compound	case	theory	remark	result
splitting of chemisorbed AlHCl2 into adsorbed AlCl2 and a hydrogen adatom on Al-terminated RuAl(100)	-	harmonic transition-state theory on rev-vdW-DF2	this method missed its lab check on barriers	log10(kf/s⁻¹) at 200 °C 2.2; log10(kf/s⁻¹) at 300 °C 4.2; log10(kf/s⁻¹) at 400 °C 5.7; log10 of the site-normalized backward rate constant in s⁻¹ at unit coverages, 300 °C 11.0; reactive sticking coefficient at 300 °C (log10) 0.0
reaction Mo(N(CH3)2)4* → Mo(CH3NCH2)(N(CH3)2)3* + H* on Mo(110) precovered with 3.4 N(CH3)2 per nm²	1.75 nm² of surface per periodic cell	harmonic transition-state theory on r2SCAN+rVV10//rev-vdW-DF2	the same calculation in rev-vdW-DF2 missed its lab check on clean surfaces' barriers; the barrier may be too low, as DFT didn't follow the whole path; may be too fast, as any rise to the separated fragments isn't counted	log10(kf/s⁻¹) at 200 °C 11.5; log10(kf/s⁻¹) at 300 °C 11.8; log10(kf/s⁻¹) at 400 °C 12.0; common logarithm of the reaction probability per surface collision from the gas phase at 300 °C, layer blocking not included -1.0
dissociation of adsorbed SiI3OC(CH3)(CHC(CH3)(O)) into adsorbed acetylacetonate (acac) and adsorbed SiI3 on the Ni/Si-terminated (111) surface of NiSi	acac: acetylacetonate	harmonic transition-state theory on r2SCAN+rVV10//rev-vdW-DF2	the same calculation in rev-vdW-DF2 missed its lab check on barriers; a lower, chelated state may have been missed; only an estimate, as no saddle converged	log10(kf/s⁻¹) at 200 °C 5.1; log10(kf/s⁻¹) at 300 °C 6.5; log10(kf/s⁻¹) at 400 °C 7.5
H-transfer step from adsorbed CH2NC(CH3)NC to the Rh(111) surface, CH2NC(CH3)NC* → CHNC(CH3)NC* + H*	-	harmonic transition-state theory on r2SCAN+rVV10//rev-vdW-DF2	the same calculation in rev-vdW-DF2 missed its lab check on barriers; the slab's lower magnetic state isn't used	log10(kf/s⁻¹) at 200 °C 10.6; log10(kf/s⁻¹) at 300 °C 11.0; log10(kf/s⁻¹) at 400 °C 11.4; log10 of the site-normalized backward rate constant in s⁻¹ at unit coverages, 300 °C 6.8
cyclo[C(CC)CHCHC(CH2)CHCH](ads) + O(ads) → cyclo[C(CC)CHCHC(CH)CHCH](ads) + OH(ads) on Ru(0001)	-	harmonic transition-state theory on optB88-vdW//rev-vdW-DF2	the same calculation in rev-vdW-DF2 missed its lab check on barriers	200 °C forward rate constant per site at unit coverages, log10(k/s⁻¹) -3.8; 300 °C forward rate constant per site at unit coverages, log10(k/s⁻¹) -0.8; 400 °C forward rate constant per site at unit coverages, log10(k/s⁻¹) 1.2; log10 of the site-normalized backward rate constant in s⁻¹ at unit coverages, 300 °C 5.7
formation of CH2CCC* and H* from adsorbed CH2CCHC on (010)-oriented ScSi with Sc/Si surface termination (Miller indices for c < a < b)	-	harmonic transition-state theory on RPBE//rev-vdW-DF2	-	log10(kf/s⁻¹) at 200 °C 0.9; log10(kf/s⁻¹) at 300 °C 3.0; log10(kf/s⁻¹) at 400 °C 4.5; log10 of the site-normalized backward rate constant in s⁻¹ at unit coverages, 300 °C 4.1
dissociation of MoO2I2* into MoOI2* and O* on Si-terminated hexagonal MoSi2(10-11)	-	harmonic transition-state theory on rev-vdW-DF2	this method missed its lab check on barriers; it probably has a faster way to split	log10(kf/s⁻¹) at 200 °C 5.8; log10(kf/s⁻¹) at 300 °C 7.1; log10(kf/s⁻¹) at 400 °C 8.0; log10 of the site-normalized backward rate constant in s⁻¹ at unit coverages, 300 °C 2.0; reactive sticking coefficient at 300 °C (log10) 0.0
the reaction SiH3I* → SiH3* + I* on Si-terminated CoSi2(111)	-	harmonic transition-state theory on RPBE//rev-vdW-DF2	the reactant is unbound in this method, so this means little	log10(kf/s⁻¹) at 200 °C 4.2; log10(kf/s⁻¹) at 300 °C 5.6; log10(kf/s⁻¹) at 400 °C 6.5
reaction N(CH3)2* + N2H4* → HN(CH3)2* + NH2NH* on the Hf/N-terminated HfN(100) surface	-	harmonic transition-state theory on r2SCAN+rVV10//rev-vdW-DF2	the same calculation in rev-vdW-DF2 missed its lab check on barriers; the program warned about an electronic state; a lower minimum lies just before the saddle	200 °C forward rate constant per site at unit coverages, log10(k/s⁻¹) 13.0; 300 °C forward rate constant per site at unit coverages, log10(k/s⁻¹) 13.1; 400 °C forward rate constant per site at unit coverages, log10(k/s⁻¹) 13.1
reaction Ti(N(CH3)2)2Cl* → Ti(N(CH3)2)2* + Cl* on Si-terminated C49-TiSi2(021) (axes a < c < b)	-	harmonic transition-state theory on optB88-vdW//rev-vdW-DF2	the same calculation in rev-vdW-DF2 missed its lab check on barriers	log10(kf/s⁻¹) at 200 °C 8.1; log10(kf/s⁻¹) at 300 °C 9.1; log10(kf/s⁻¹) at 400 °C 9.9; log10 of the site-normalized backward rate constant in s⁻¹ at unit coverages, 300 °C 8.2
splitting of chemisorbed SiCl2I2 into adsorbed SiCl2I and an iodine adatom on Si-terminated NiSi2(111)	-	harmonic transition-state theory on r2SCAN+rVV10//rev-vdW-DF2	the same calculation in rev-vdW-DF2 missed its lab check on barriers	log10(kf/s⁻¹) at 200 °C 7.7; log10(kf/s⁻¹) at 300 °C 8.5; log10(kf/s⁻¹) at 400 °C 9.2; log10 of the site-normalized backward rate constant in s⁻¹ at unit coverages, 300 °C -3.6; reactive sticking coefficient at 300 °C (log10) -3.9
elementary step CH3CH(CH3)CH3* + * → CH3CH(CH2)CH3* + H* on θ-CuAl2(001) with Al termination	-	harmonic transition-state theory on optB88-vdW//rev-vdW-DF2	the same calculation in rev-vdW-DF2 missed its lab check on barriers	log10(kf/s⁻¹) at 200 °C -2.7; log10(kf/s⁻¹) at 300 °C -0.1; log10(kf/s⁻¹) at 400 °C 1.7; log10 of the site-normalized backward rate constant in s⁻¹ at unit coverages, 300 °C 1.9; reactive sticking coefficient at 300 °C (log10) -11.7
the reaction Ru(CH3C(O)CC(CH3)O)* → Ru* + CH3C(O)CC(CH3)O* on Ru/Si-terminated CsCl-type RuSi(110)	-	harmonic transition-state theory on rev-vdW-DF2	this method missed its lab check on barriers; the saddle has no imaginary mode on a rigid slab	log10(kf/s⁻¹) at 200 °C 5.3; log10(kf/s⁻¹) at 300 °C 6.6; log10(kf/s⁻¹) at 400 °C 7.5; log10 of the site-normalized backward rate constant in s⁻¹ at unit coverages, 300 °C 11.4
splitting of Al(CH3)3Br* into Al(CH3)2Br* and CH3* on the Al3Ta(110) surface with aluminum as the outermost layer	-	harmonic transition-state theory on r2SCAN+rVV10//rev-vdW-DF2	the same calculation in rev-vdW-DF2 missed its lab check on barriers	log10(kf/s⁻¹) at 200 °C 8.0; log10(kf/s⁻¹) at 300 °C 8.9; log10(kf/s⁻¹) at 400 °C 9.5; log10 of the site-normalized backward rate constant in s⁻¹ at unit coverages, 300 °C 2.9
the reaction SiFCH3* → CH3* + SiF* on Si-terminated IrSi(011) (axes b < a < c)	-	harmonic transition-state theory on optB88-vdW//rev-vdW-DF2	the same calculation in rev-vdW-DF2 missed its lab check on barriers	log10(kf/s⁻¹) at 200 °C 2.7; log10(kf/s⁻¹) at 300 °C 4.5; log10(kf/s⁻¹) at 400 °C 5.7; log10 of the site-normalized backward rate constant in s⁻¹ at unit coverages, 300 °C 5.6
surface step BH2OC(CH3)(CHC(CH3)(O))* → BHOC(CH3)(CHC(CH3)(O))* + H* on the Ni(111) surface	-	harmonic transition-state theory on rev-vdW-DF2	this method missed its lab check on barriers	log10(kf/s⁻¹) at 200 °C 13.0; log10(kf/s⁻¹) at 300 °C 13.1; log10(kf/s⁻¹) at 400 °C 13.1; log10 of the site-normalized backward rate constant in s⁻¹ at unit coverages, 300 °C 8.4; reactive sticking coefficient at 300 °C (log10) 0.0